Simulation summary

Q: What does DFT (PBEsol) give for a neutral Ag vacancy in Sr3Ag2Ga7 in C2/m (36-atom cell)?
A: The density of states within about 0.4 eV of the Fermi level is 0.400 states/eV per atom.